DFT results

Formula	Symmetry	System	Method	Remark	Result
Cd5TeSe4	R3m	-	r2SCAN+rVV10	-	mass per unit volume 5.65 g/cm3; energy above the lowest-energy combination of other phases 12 meV/atom; E_coh 2.67 eV per atom
tetragonal CrO (chromium monoxide)	P42/mmc, No. 131	-	DFT-r2SCAN	-	maximum local magnetic moment 2.77 Bohr magnetons; saturation magnetisation μ_0M_s 0.00 T; energy of the lowest non-ferromagnetic order relative to the ferromagnetic state -316.7 meV per magnetic atom
cubic Ti3MgN	Pm-3m, No. 221	neutral point defect V_{N}	DFT-r2SCAN	-	change in net spin moment caused by a single vacancy 3.34 Bohr magnetons
Ba2BiTaO6	C2/m	-	the study of doping limits (r2SCAN, against HSE06's band edges)	-	p-type pinning energy relative to the VBM 0.54 eV
CaRuO4	I41/a	(001) surface	RPBE	relaxed again to a volume 10% larger than its try's	DFT (RPBE) adsorption energy for O* 3.15 eV; DFT (RPBE) adsorption energy for Cl* 0.68 eV; DFT-RPBE ΔΔE_ads(O − Cl) 2.47 eV
Ti5Ni2Zn4	I4/mmm	-	DFT-r2SCAN	the magnetic order is undecided	maximum local magnetic moment 0.72 Bohr magnetons; saturation magnetisation μ_0M_s 0.06 T; absolute value of the spin polarization at E_F 3 %; energy of the lowest non-ferromagnetic order relative to the ferromagnetic state -2 meV per magnetic atom
Hf5ZrN6	P63/mcm	-	DFT-r2SCAN	-	mass per unit volume 12.63 g/cm3; energy above the lowest-energy combination of other phases 20 meV/atom; E_coh 7.43 eV per atom; D(E_F) 0.13 per eV per atom
(114) tetragonal Ga3Ta5 surface	I4/mcm, No. 140	-	DFT-r2SCAN	-	surface formation energy 2.58 J m-2
(001) tetragonal Al2FeMnCr2 surface	P4mm, No. 99	-	DFT-r2SCAN	-	surface formation energy 2.25 J m-2
tetragonal RhNi47Ge16	I4/mmm, No. 139	-	DFT-r2SCAN	the magnetic order is undecided	maximum local magnetic moment 0.12 Bohr magnetons; saturation magnetisation μ_0M_s 0.05 T; absolute value of the spin polarization at E_F 51 %; energy of the lowest non-ferromagnetic order relative to the ferromagnetic state 1 meV per magnetic atom
monoclinic MoNbSr2O6	C2/m, No. 12	-	r2SCAN+U	-	net spin moment 0.00 μ_B/atom
Mg3ZnCr8F48	P-1	-	r2SCAN+U+rVV10	-	mass per unit volume 3.45 g/cm3; energy above the lowest-energy combination of other phases 0 meV/atom
Ra3Sb4	Fdd2	-	r2SCAN+rVV10	-	net spin moment 0.00 μ_B/atom
monoclinic Zr12ZnCa7O32	Cm, No. 8	-	DFT-r2SCAN	-	net spin moment 0.00 μ_B/atom
monoclinic PbS3	P21/m, No. 11	start: r²SCAN	G₀W₀@r2SCAN	-	lowest direct r2SCAN+G0W0 bandgap 0.92 eV; minimum direct gap minus fundamental gap from G0W0 on top of r2SCAN 0.09 eV
orthorhombic AlSbO4 (aluminum antimonate)	Cmmm, No. 65	-	evGW0	-	calculated bandgap 5.02 eV